With hybrid DFT (HSE06), we obtain for ScZr5Zn4 (space group P4/mmm, No. 123) (remark: doubtful: it includes the strain energy of another functional's geometry) an E_f of -0.2 eV/atom.
Calculations on AgC2O2 (space group P21/c, No. 14) with DFT (r2SCAN) (remark: doubtful: it includes the strain energy of another functional's geometry) yield an E_f of -0.4 eV/atom.